| compound | symmetry | method | result |
|---|---|---|---|
| Tm2Ru3Ge5 | Ibam | r2SCAN | electrons per atom (filled shells, Ge 4p) 2.7; band centre from the Fermi level (filled shells, Ge 4p) -3.90 eV |
| Zn$_{2}$Eu$_{3}$Sb$_{3}$O$_{14}$ | R$\bar{3}$m, No. 166 | r2SCAN | sizes of spin moments (with spin-orbit coupling, Eu) 5.97 μB; net spin moment (with spin-orbit coupling) 17.93 μB per formula unit |